{"compound": "Cd6Co", "space_group": "R-3", "method": "HSE12s", "remark": "doubtful", "spin polarization around the Fermi energy [%]": 3.40}
{"compound": "Ta3Ru3Cu4", "space_group": "P3m1", "method": "PBEsol", "formation energy from the elements [eV atom⁻¹]": 0.26}
{"compound": "BaZnO2", "space_group": "P3_121", "method": "DD-RSH-CAM", "theoretical minimum direct band gap [eV]": 5.250}
{"compound": "PoAsBr", "space_group": "P3m1", "method": "rev-vdW-DF2", "bulk modulus B0 [GPa]": 37}